Calculated properties

With DFT-r2SCAN, we obtain for AgInAt4 (space group I-4) (-0.8% isotropic strain within the (001) plane) (remark: without LO-TO splitting) a maximum zone-center phonon frequency (no LO-TO splitting) of 152 cm⁻¹.